First-principles data

1. YTi2Al4 (I4/mmm): PBEsol (remark: without LO-TO splitting) highest optical phonon frequency at Γ 357 cm-1